We ran r²SCAN on the (111) surface of B2 YMg [Pm-3m] (ending in half a plane of Mg over Y) and found that its work function is 3.03 eV. When a Sb2S3(010) slab [P-1, no. 2] (S termination above S and Sb, from the bulk band edges) is calculated with HSE, the electron affinity is 4.18 eV. We ran r2SCAN+rVV10 on a HgZnTe2(001) slab [P-4m2, no. 115] (half a layer of Hg termination above Te) and found that its surface energy is 0.31 J/m². We ran HSE on the O–vacancy complex (ON–VN) in beta-Si3N4 (remark: the host may rearrange around O_N–v_N(-4); O_N–v_N(-4) may not be converged; shallow levels aren't counted) and found that its lowest stable charge is -4 e.